DFT (PBEsol) gives the (11$\bar{2}$0) Ti$_{2}$Au$_{2}$C surface (R$\bar{3}$m, rhombohedral) (thickness t = 10.6 Å) a work function of 3.9 eV.
HSE06 hybrid DFT predicts that the (10$\bar{1}$0) Hf$_{2}$GaN surface (P6$_{3}$/mmc, hexagonal) (thickness t = 8.3 Å) has a work function of 4.0 eV.
optPBE-vdW gives the (010) Ca$_{3}$PdNi surface (P2$_{1}$/m, monoclinic) (thickness t = 6.2 Å) a work function of 3.0 eV.
HSE06 hybrid DFT gives the (001) LaIrGe$_{2}$ surface (Cmcm, orthorhombic) (thickness t = 8.7 Å) a work function of 4.1 eV.
EV93 gives the (010) In$_{6}$AsSb$_{5}$ surface (Amm2, orthorhombic) (thickness t = 8.9 Å) a work function of 3.8 eV.
HSE06 hybrid DFT gives the (010) CaMg$_{5}$Ag$_{2}$ surface (Immm, orthorhombic) (thickness t = 8.7 Å) a work function of 3.3 eV.
r2SCAN meta-GGA gives the (110) MoCu surface (P4/mmm, tetragonal) (thickness t = 7.2 Å) a work function of 4.3 eV.
DFT (PBEsol) gives a thin film exposing the (110) face of Zr$_{3}$RuO (film thickness ~9 Å, plane indexed on the ordered lattice, Ti replacing the outermost Zr atoms) a work function of 3.4 eV.
MGGAC predicts that the (010) surface of AuAl (Pnma) (7.0 Å film) has a work function of 4.4 eV.
r2SCAN meta-GGA predicts that the (100) Co$_{2}$Ag$_{2}$Cu$_{3}$ surface (C2/m, monoclinic) (thickness t = 8.5 Å) has a work function of 4.2 eV.
HSEsol gives the (11$\bar{2}$0) V$_{2}$CGe surface (P6$_{3}$/mmc, hexagonal) (thickness t = 5.9 Å) a work function of 4.2 eV.
r2SCAN meta-GGA gives the (100) SrCaAg surface (I4mm, tetragonal) (thickness t = 3.8 Å) (remark: doubtful: the cells may differ in a second way, such as a distortion that only some of them made, so their differences needn't come from the stated change) a work function of 3.1 eV.